First-principles data

At the PBEsol level, Sn diffusion along the coincidence interface of Cu(111) with β-Si3N4(0001) (matched at 9:1 surface cells, rotated by 0°, Si3N4 strained by -0.3% and -0.3%) (remark: the same calculation in r2SCAN missed its lab check; an idealized interface) shows an energy of substitutional Sn relative to the lowest-energy Sn configuration there of 0.00 eV, an energy of the Sn_Cu–V_Cu pair relative to the most stable Sn state there of 0.32 eV and an energy of interstitial or interstitialcy Sn above the most favourable Sn configuration there of 0.66 eV.